Calculated properties

- BaAgBi in P6<sub>3</sub>/mmc: DFT (PBE) calculated density 7.37 g/cc, energy above the convex hull of competing phases -83 meV atom⁻¹, crystal binding energy relative to isolated atoms 3.00 eV per atom, DOS at the Fermi level 0.02 per eV per atom
- Cu<sub>2</sub>ZrSn in P6<sub>3</sub>/mmc: r2SCAN meta-GGA calculated density 8.31 g/cc, energy above the convex hull of competing phases 15 meV atom⁻¹, crystal binding energy relative to isolated atoms 4.49 eV per atom, DOS at the Fermi level 0.17 per eV per atom